Computed values

At the DFT-PBEsol level, Ba3La2Cu4O10 (I4mm) shows a formation energy of -2.06 eV atom⁻¹.
According to DFT-PBE, potassium hexafluoroniobate (KNbF<sub>6</sub>) (Cmcm, No. 63) has a calculated density of 1.85 g cm⁻³ and a cohesive energy of the solid of 5.03 eV atom⁻¹.
At the hybrid DFT (HSE06) level, NbIBr3 (Immm) shows a calculated bandgap of 1.77 eV.
According to DFT (r2SCAN), Al<sub>2</sub>Cr<sub>4</sub>S<sub>7</sub> (P1, No. 1) has a cell volume per atom of 18.8 Å³ per atom.
According to DFT-PBE, Ca<sub>6</sub>La<sub>3</sub>C (R-3m, No. 166) has a formation energy of -0.01 eV atom⁻¹.
At the hybrid DFT (HSE06) level, Be3P2 (Ia-3) shows a calculated E<sub>g</sub> (direct) of 1.47 eV.
At the r²SCAN+U level, CoAsO4 (I-4) shows a magnetic moment per atom of 0.00 μ_B/atom.
According to DFT (r2SCAN), CrO2 (I-42d) has a largest local moment of 1.61 μB, a magnetisation μ<sub>0M</sub> of 0.46 T and a magnetic energy difference ΔE = E<sub>other</sub> − E<sub>FM</sub> (lowest-energy other order) of 22 meV per magnetic atom. Measurements on CrO2 (rutile, P42/mnm) find a saturation magnetisation of 0.615 T (293 K).